DFT results

| Compound | Space group | Method | Remark | Relative energy E<sub>rel</sub> (reference: Fd-3m structure) [meV atom⁻¹] |
|---|---|---|---|---|
| SnO<sub>2</sub> (tin dioxide) | P6<sub>2</sub>22 | r²SCAN | doubtful: it includes the strain energy of another functional's geometry | -36.16 |
| willemite-II Si3N4 | I-43d | r2SCAN+D4 | - | -53.36 |
| inverse spinel magnesium gallate | Imma | GGA-PBE | - | -8.03 |
| Li-In compound LiIn | Pm-3m | GGA-PBEsol | doubtful: it includes the strain energy of another functional's geometry | -4.45 |
| SnS<sub>2</sub> (tin disulfide) | I-42d | LAK | doubtful: it includes the strain energy of another functional's geometry | 27.38 |
| β-quartz germanium dioxide | - | r2SCAN+D3(BJ) | doubtful: it includes the strain energy of another functional's geometry | -88.99 |
| TiS2 | P63/mmc | r2SCAN+rVV10 | doubtful: it includes the strain energy of another functional's geometry | 157.0 |
| MoO<sub>2</sub> (molybdenum dioxide) | I4<sub>1</sub>/amd | LDA | doubtful: it includes the strain energy of another functional's geometry | 1.93 |
| Mg-Ag compound MgAg<sub>2</sub> | Immm | r²SCAN | doubtful: it includes the strain energy of another functional's geometry | -96.37 |
| AuO<sub>2</sub> (gold dioxide) | I4<sub>1</sub>/amd | GGA-PBE | doubtful: it includes the strain energy of another functional's geometry | -14.14 |